[r²SCAN] monoclinic Am2PbS8Si2 in Cc, monoclinic: mean Bader basin volume (Pb) = 25.4 Å³, mean Bader basin volume (Am) = 20.7 Å³, mean Bader basin volume (Si) = 5.4 Å³, mean Bader basin volume (S) = 29.1 Å³
[r²SCAN] monoclinic InPd2Pt8 in C2/m, monoclinic: plasma frequency = 3.60 eV, rms Fermi velocity = 2.52 ×10⁵ m/s, resistivity times mean free path = 11.6 ×10⁻¹⁶ Ω m², lowest plasma frequency = 3.23 eV, highest plasma frequency = 3.83 eV, resistivity times mean free path along best axis = 10.3 ×10⁻¹⁶ Ω m²
[r2SCAN+rVV10] triclinic C10H24Ga2I6P2 in P-1, triclinic: computed band gap = 3.60 eV
[r2SCAN+U+rVV10] tetragonal Br4FePd in I-4, tetragonal: hole mass (in the ab plane) = 5.4 m_e, hole mass (along c) = 3.0 m_e
[r²SCAN] tetragonal Ni4RhSc5 in P4/mmm, tetragonal (remark: metallic, and in good metals electrons carry most of the heat): bulk over shear modulus = 2.35, longitudinal sound speed = 5.71 km/s, transverse sound speed = 2.97 km/s, mean sound speed = 3.33 km/s, Debye temperature = 395 K, minimum lattice thermal conductivity = 1.0 W/(m K)
[r2SCAN+rVV10 shifted to the HSE06 gap] GaSi2HS in R3m: refractive index at 589 nm (across c) = 2.88, refractive index at 589 nm (along c) = 2.58
[r²SCAN] trigonal CoIMgO6 in P312, trigonal: hole mass (in the ab plane) = 5.6 m_e, hole mass (along c) = 3.2 m_e
[r²SCAN] rhombohedral Ca3NaO6Os in R-3c, rhombohedral: electron density of states mass = 5.9 m_e, effective density of conduction states at 300 K = 3.6e+20 per cm³, distance to the next conduction band of its spin = 0.07 eV, hole mass = 6.3 m_e, hole density of states mass = 16 m_e, effective density of valence states at 300 K = 1.6e+21 per cm³
[r2SCAN+rVV10 shifted to the HSE06 gap] orthorhombic H3STl in Pmc2_1, orthorhombic: onset of direct absorption at 1 per μm = 3.20 eV, computed onset above band gap = 0.44 eV, onset of direct absorption at 10 per μm = 3.59 eV, direct absorption at 589 nm = 0.00 per μm, efficiency of an ideal solar cell 0.5 μm thick by direct absorption = 2.4 %
[r²SCAN] monoclinic AsBiPd4 in C2/c, monoclinic: permittivity at 633 nm (ε1) = -2.6, permittivity at 633 nm (ε2) = 19
[HSE] CaV2O6 in P-31m: computed least direct gap = 3.22 eV, computed band gap with spin-orbit coupling = 3.09 eV
[r²SCAN] TiCr2Si6 in C222: field gradient Vzz (Ti) = -1.90 ×10²¹ V/m², field gradient's asymmetry (Ti) = 0.30, quadrupole coupling size (Ti) = 11.4 MHz, highest NQR line (Ti) = 2.42 MHz, field gradient Vzz (Cr) = 1.83 ×10²¹ V/m², field gradient's asymmetry (Cr) = 0.87
[r2SCAN+rVV10] monoclinic NpRb5S6 in C2/m, monoclinic: electrons per atom (filled shells, Rb 4p) = 6.0, band centre from the valence band top (filled shells, Rb 4p) = -10.22 eV, electrons per atom (filled shells, Np 6d) = 3.0, electrons per atom (filled shells, Np 5f) = 3.9, band centre from the valence band top (filled shells, Np 5f) = -1.14 eV, electrons per atom (filled shells, S 3p) = 4.7
[HSE] rhombohedral CeCo2Cs2O6 in R-3m, rhombohedral: computed least direct gap = 3.33 eV
[r2SCAN+rVV10] monoclinic HgO4Tl8 in C2/m, monoclinic: formation energy = -0.57 eV per atom
[r²SCAN] RhPd2Bi4 in C2/m: width of hyperbolic range = 0.00 eV, mean interband ε2 from 800 to 2500 nm = 56